Simulation summary

[MACE-MPA-0 (machine-learned potential)] NbHf₃C₄ (Pmmm): lowest Γ-point phonon frequency excluding acoustic modes (imaginary reported as negative) = 129.1 cm⁻¹
[HSE06] LaNiZn₄ (P-6m2): density of electronic states g(E) within roughly 0.2 eV on either side of the Fermi level = 0.466 states/eV per atom
[HSE06] GaSb₄P₂As₃ (Imm2): calculated Eg = 0.00 eV
[r2SCAN+rVV10] Cu2MnGeS4 (I-4) (remark: doubtful): orientationally averaged effective hole mass (harmonic average) = 0.669 mₑ
[r2SCAN+rVV10+SOC] Hf₃S₄Se₂ (Cm): atomic volume = 23.3 Å^3/atom
[PBEsol] BeHg2Te3 (Cmc21): E_f = -0.20 eV atom⁻¹
[MACE-MPA-0 (machine-learned potential)] BaMgGa₃ (I-4m2) (remark: without LO-TO splitting): ω_max(Γ) = 215 cm⁻¹
[r2SCAN] K₂Na₂SiO₄ (C2/m) (remark: without LO-TO splitting): ω_max(Γ) = 684 cm⁻¹